DFT results

formula	symmetry	experiment	functional	density [g/cm³]	cohesive energy [eV/atom]	states at Fermi level [per eV per atom]
Zr5Si3	No. 140	Zr5Si3 (hexagonal, P63/mcm): density = 5.88 g/cm³ (theoretical density)	DFT-r2SCAN	5.87	6.14	0.808